Calculated properties

[r2SCAN+SOC] Ti2Ta2C3 [P-1]: DOS within ~0.4 eV of E_F = 0.325 states/eV per atom
[HSE06] La2GaN3 [C2/c]: volume = 15.5 Å³ per atom
[HSE06] Zn3MoN4 [Pmn21], Hg substituting for Zn (site 2 of 2), 1 in 12: computed width of the largest electronic gap close to E_F = 3.097 eV, computed energy separation between the highest filled and lowest empty states = 3.097 eV
[SevenNet-l3i5 (machine-learned potential)] EuAgSeF [P4/nmm]: enthalpy of formation = -2.00 eV atom⁻¹
[rMS-RPBEl] Pt4AuSn [P21/m] (remark: doubtful: it includes the strain energy of another functional's geometry): enthalpy of formation = -0.18 eV atom⁻¹
[DD-RSH-CAM] NaLa2C3O9F [P-6m2], P_O (3-fold site), 1 out of 27: computed energy separation between the highest filled and lowest empty states = 3.655 eV, total spin moment per cell = 1 Bohr magnetons, largest atomic spin magnetic moment = 0.240 Bohr magnetons
[HSE06] SrTeF6(100) slab [C2/m], d_slab = 8.9 Å: VBM depth below vacuum = 8.35 eV
[r2SCAN+SOC] Sc4BiSb2 [I-42d], Cd substituting for Sb, 1 in 8: DOS within ~0.4 eV of E_F = 0.940 states/eV per atom
[GGA-PBEsol] Cu3AsS4 [I-42m], Te substituting for Cu (site 1 of 2), 1 in 12: energy of substitution = 2.06 eV
[PET-OMAD-S (machine-learned potential)] Mg5Rh6Bi [Cmmm]: enthalpy of formation = -0.43 eV atom⁻¹
[SevenNet-l3i5 (machine-learned potential)] Ag2Cu [Fmmm], (001) surface, 16.4 Å film: surface energy per unit area = 0.82 J/m2
[TM] MgLaCu2Al(100) slab [I-4m2], d_slab = 6.2 Å: workfunction = 3.49 eV